First-principles data

According to PBEsol on HSE06 geometries, a Si vacancy (charge +2; 0.7 Å into the 4H-SiC from the interface; nearest its centre are C at 0.5 Å, O at 1.4 Å and C at 1.6 Å) in a stack of SiO2 on (11-20)-oriented SiC (4H polytype) (remark: atoms' shifts narrowly missed their lab check; one small model of the interface; includes a wider rearrangement of the stack; atoms move off their sites) has a defect-induced C 1s core-level binding-energy shift without final-state effects, for an individual atom 0.5 Å from the defect centre of 4.05 eV, a defect-induced O 1s core-level binding-energy shift without final-state effects, for an individual atom 1.4 Å from the defect centre of 2.33 eV, a defect-induced C 1s core-level binding-energy shift without final-state effects, for an individual atom 1.6 Å from the defect centre of 2.13 eV, a defect-induced C 1s core-level binding-energy shift without final-state effects, for an individual atom 1.7 Å from the defect centre of 1.99 eV, a defect-induced O 1s core-level binding-energy shift without final-state effects, for an individual atom 2.4 Å from the defect centre of 0.81 eV and a defect-induced Si 2p core-level binding-energy shift without final-state effects, for an individual atom 2.9 Å from the defect centre of 1.43 eV.